Simulation summary

| formula | symmetry | theory | remark | energy of mixing from ZnMoS4 and ZnWS4 in the P2/c structure [meV/atom] |
|---|---|---|---|---|
| monoclinic Zn2MoWS8 | #3 | HSE06 | doubtful: it includes the strain energy of another functional's geometry | 0.094 |